InGaZnO4 (amorphous), O atom (bonded to 2 Ga and 2 Zn; 2.44 Å from the defect) at interstitial H (charge -1; as H on metal; nearest metals Zn at 1.7 Å, Ga at 1.8 Å, Zn at 2.7 Å, Ga at 2.9 Å and Zn at 3.0 Å) / r²SCAN (remark: not checked against measurements; a learned potential made the glass; usually not the lowest form at this charge; without the cell's charged background, about 0.2 eV higher per unit of positive charge; with the core hole its sign may differ) / initial-state O 1s binding energy relative to the average for oxygen in the defect-free film: 0.06 eV / initial-state ΔBE(O 1s) vs. the same atom without the defect: 0.05 eV